Compound & Space group & Theory & Remark & Formation enthalpy [eV atom⁻¹] & experimental value \\
\hline
CoRh$_{2}$Se$_{2}$S$_{2}$ & #74 & SevenNet-0 (machine-learned potential) & - & -0.39 & - \\
Li2O & P42/mnm & DFT-LDA & doubtful: it includes the strain energy of another functional's geometry & -1.96 & Li2O (Fm-3m): formation enthalpy = -145 kcal/mol, or -2.096 eV/atom \\